Calculated properties

With DFT (PBEsol), we obtain for NpCo2 (Fd-3m, no. 227) a DOS within ~0.2 eV of E_F of 2.344 states/eV per atom.
With HSE12s, we obtain for Os3Pd4 (C2/m, no. 12) a DOS within ~0.2 eV of E_F of 0.723 states/eV per atom.
Calculations on Mg3InSn4 (Pmmm, no. 47) with DFT (r2SCAN) yield a DOS within ~0.2 eV of E_F of 0.410 states/eV per atom.
With DFT (PBEsol), we obtain for TiMoNiGa5 (Pmm2, no. 25) a DOS within ~0.2 eV of E_F of 0.642 states/eV per atom.
Calculations on HfFe4Zn2Ge (P4/mmm, no. 123) with vdW-DF2 (remark: doubtful: it relaxed to a cell whose proportions differ from the given one's by over 8%) yield a DOS within ~0.2 eV of E_F of 1.105 states/eV per atom, a spin polarization near E_F of -63.95 % and a maximum site-projected spin moment of 1.007 μ_B.
Calculations on YSc2Ge4 (Immm, no. 71) (in the YSc2Si4 lattice) with DFT (PBEsol) yield a DOS within ~0.2 eV of E_F of 0.325 states/eV per atom, a Hill shear modulus of 56.24 GPa, a Young's modulus E in the Hill approximation of 146.5 GPa, a Voigt-Reuss-Hill Poisson ratio ν_VRH of 0.302, a longitudinal sound velocity v_l (polycrystalline) of 5.655 km/s and a polycrystalline transverse sound velocity of 3.010 km/s.
Calculations on delta′-Ti2N (I41/amd) (-1.2% uniaxial strain along [001]) with rSCAN yield a DOS within ~0.2 eV of E_F of 0.444 states/eV per atom.
With DFT (PBEsol), we obtain for LuYAl6 (P4/mmm, no. 123) a DOS within ~0.2 eV of E_F of 0.334 states/eV per atom.
Calculations on LaY2RhPd2Al3 (Amm2) (+3% uniaxial strain along [001], other dimensions held) with WC yield a DOS within ~0.2 eV of E_F of 0.725 states/eV per atom.
Calculations on A15 triniobium germanide with hybrid DFT (HSE06) yield a DOS within ~0.2 eV of E_F of 0.929 states/eV per atom.
With SG4, we obtain for Sc4NiAu2Ga (R-3m, no. 166) a DOS within ~0.2 eV of E_F of 0.683 states/eV per atom.
With DFT (r2SCAN), we obtain for SrPtGe3 (I4mm, no. 107) (ε_biax = -3% in the (001) plane) a DOS within ~0.2 eV of E_F of 0.278 states/eV per atom, an E(ε) − E(0) of 15.10 meV/atom and an average in-plane stress (tensile positive) of -4.179 GPa.